Within DFT-r2SCAN, SrMgAg2Ge (Imm2) is found to have a ⟨q<sub>Bader</sub>⟩(Sr) of 1.41 e, a ⟨q<sub>Bader</sub>⟩(Mg) of 1.47 e, a ⟨q<sub>Bader</sub>⟩(Ag) of -0.80 e and a ⟨q<sub>Bader</sub>⟩(Ge) of -1.28 e.
Within DFT-r2SCAN, HfZr<sub>2</sub>Pd<sub>2</sub>Cu<sub>2</sub>As<sub>4</sub> (Pm, No. 6) is found to have a Hf-5d N(E<sub>F</sub>) per eV per Hf atom of 0.79, a Zr-4d N(E<sub>F</sub>) per eV per Zr atom of 0.85, a Pd-4d N(E<sub>F</sub>) per eV per Pd atom of 0.24, a Cu-3d N(E<sub>F</sub>) per eV per Cu atom of 0.097, an As-4s N(E<sub>F</sub>) per eV per As atom of 0.015 and an As-4p N(E<sub>F</sub>) per eV per As atom of 0.16.
Within r2SCAN+U+rVV10, Li<sub>5</sub>MnI<sub>8</sub> (Cmmm, No. 65) is found to have a n(Mn 3d) per atom summed over filled states of 5.3, an occupied Mn 3d band center relative to the Fermi level of -4.08 eV, a n(I 5p) per atom summed over filled states of 5.5 and an occupied I 5p band center relative to the Fermi level of -1.64 eV.
Within r2SCAN+rVV10, K<sub>2</sub>Y<sub>4</sub>Sn<sub>2</sub>S<sub>11</sub> (P4/ncc, No. 130) is found to have a CBM effective mass of 0.50 m0.
CaLa<sub>3</sub>Ag<sub>4</sub> (P4/mmm, No. 123) was studied in DFT-r2SCAN, where its formation energy equals -0.3 eV per atom.
Within DFT-r2SCAN, HfPt<sub>2</sub>Zn (Fm-3m, No. 225) is found to have a Hf–Pt nearest-neighbor distance of 2.77 angstrom and a Pt–Zn nearest-neighbor distance of 2.77 angstrom.
Within DFT-r2SCAN, Zr<sub>2</sub>Fe<sub>3</sub>Si (P6<sub>3</sub>/mmc, No. 194) is found to have a shear modulus G of 99.8 GPa, a Young's modulus of 244 GPa, a Poisson's ratio σ of 0.22, a ρ<sub>calc</sub> of 7.15 g/cc, a hydrostatic bulk modulus of 145 GPa and a universal anisotropy of 0.22.
LaAuSi<sub>2</sub> (Cmcm, No. 63) was studied in DFT-r2SCAN, where its imaginary dielectric function ε<sub>2</sub> (interband only) at 3 eV equals 15 and its imaginary dielectric function ε<sub>2</sub> (interband only) at 5 eV equals 7.9.
Within DFT-r2SCAN, V<sub>12</sub>Rh<sub>3</sub>Si (Pmmm, No. 47) is found to have a formation energy of -0.4 eV per atom.
MoMnNi<sub>2</sub>P<sub>4</sub> (Pmm2, No. 25) was studied in DFT-r2SCAN, where its average atomic basin volume of molybdenum from Bader analysis equals 13.6 Å³, its average atomic basin volume of manganese from Bader analysis equals 9.9 Å³, its average atomic basin volume of nickel from Bader analysis equals 9.8 Å³ and its average atomic basin volume of phosphorus from Bader analysis equals 15.2 Å³.
Within r2SCAN+rVV10, C14H7F4NO (P-1) is found to have an EFG tensor eigenvalue V<sub>zz</sub> for O of 17.0 ×10²¹ V/m², a quadrupole asymmetry parameter for oxygen of 0.64, an absolute value of the nuclear quadrupole coupling constant of oxygen of 10.5 MHz, a max. NQR freq. (O) of 2.95 MHz, an EFG tensor eigenvalue V<sub>zz</sub> for N of -9.26 ×10²¹ V/m² and a quadrupole asymmetry parameter for nitrogen of 0.14.
Within DFT-r2SCAN, Ag5InSn (P4/mmm) is found to have a C<sub>abs</sub>/V of a small sphere in water (400–700 nm) of 23 μm²/μm³ and a C<sub>abs</sub>/V of a small sphere in water (700–1350 nm) of 2.0 μm²/μm³.
EuCu2Ge2 (I4/mmm) was studied in DFT-r2SCAN, where its C<sub>abs</sub>/V of a small sphere in water (400–700 nm) equals 19 μm²/μm³ and its C<sub>abs</sub>/V of a small sphere in water (700–1350 nm) equals 9.4 μm²/μm³.
Within DFT-r2SCAN, Al<sub>6</sub>Am<sub>4</sub>PoO<sub>12</sub> (I-43m, No. 217) is found to have a local magnetic moment on Am of 6.19 Bohr magnetons and a local magnetic moment on Po of -0.06 Bohr magnetons.
Within r2SCAN shifted to the HSE06 gap, Ba<sub>2</sub>Mg<sub>2</sub>As<sub>2</sub>O (C2/m, No. 12) is found to have a n(0) of 2.65, an optical dielectric constant of 7.02, an optical constant n at 589 nm of 3.01, an optical birefringence (λ → ∞) of 0.086, a birefringence at 589 nm of 0.147 and a direct absorption onset at α = 1 μm⁻¹ of 2.33 eV.
Within DFT-r2SCAN, Co4Al3Si (P4/mmm) (remark: metallic, and in good metals electrons carry most of the heat) is found to have a carrier thermal conductivity LσT at 300 K calculated with PBEsol of 100 W m-1 K-1, a Pugh's ratio B/G of 1.64, a longitudinal sound velocity of 7.54 km s⁻¹, a speed of sound (transverse waves) of 4.37 km s⁻¹, a mean sound velocity v<sub>m</sub> of 4.85 km s⁻¹, a T<sub>D</sub> of 648 K and a minimum lattice contribution to the thermal conductivity of 1.8 W m-1 K-1.